Computed values

## ReAl₆ [Cmcm, No. 63], uniaxially strained by +1.6% along [100]
TPSS results
density of states within about 0.4 eV of the Fermi energy: 0.243 states/eV per atom

## Ag₃Cu₉Sn₄ [Pm, No. 6], uniaxial [001] strain of +4.5%, laterally clamped
RPBE results
remark: doubtful
density of states within about 0.4 eV of the Fermi energy: 0.287 states/eV per atom
total energy per atom referenced to zero strain: 10.99 meV per atom

## TiCr₂NbO₈ [Cmmm, No. 65], at 4 gigapascals
revPBE results
density of states within about 0.4 eV of the Fermi energy: 0.232 states/eV per atom
spin polarization near EF: 99.41 %
largest local magnetic moment (spin contribution): 2.347 μ_B

## WIr₃O₈ [P2/m, No. 10]
revTPSS results
density of states within about 0.4 eV of the Fermi energy: 0.506 states/eV per atom